{"compound": "Ga on Si's site near the interface of amorphous SiO2 on amorphous InGaZnO4", "system": "1.0 Å into the amorphous SiO2 from interface 2, at a site bonded to 4 O", "method": "HSE06 hybrid DFT", "remark": "one site in one model; a metastable level; this method missed its lab check; includes rebonding", "vertical defect level above the valence band edge of amorphous InGaZnO4, charge state 0 to -1 [eV]": 2.47, "relaxation energy after the vertical transition from charge 0 to -1 [eV]": 1.83, "mass-weighted atomic displacement on charge capture or emission, ΔQ (0/-1) [amu^½ Å]": 8.8}